Task: estimate the SCAN0 result for Rh4As4TeSe3 (space group R3).
Answer: energy of mixing from RhAsTe and RhAsSe in the P213 structure 20.05 meV/atom